Computed values

At the r2SCAN level, TiSiO4 (space group Cmmm) shows a shear modulus μ of 161 GPa and an elastic modulus (E) of 403 GPa.